Calculated properties

RPA@r2SCAN gives CdGeGa2O5 in P3m1 a heat of formation of -1.41 eV per atom.